Calculated properties

As on N's site next to B on Ga's site in wurtzite GaN [P63mc] (charge +2, C1 symmetry, atom: the defect's B, with 3 N and 1 As as neighbours) was studied in DFT (r2SCAN), where its on-site IFC along the stiffest principal axis (rest of the lattice fixed) equals 24.9 eV/Å², its intermediate principal value of the onsite force-constant tensor Φ_ii (all other atoms clamped) equals 24.7 eV/Å² and its self-force constant along the softest principal axis with the rest of the lattice frozen equals 12.8 eV/Å².